Calculated properties

BaPb2Ti3O9 in P3m1 was studied in revPBE, where its calculated energy gap equals 2.70 eV.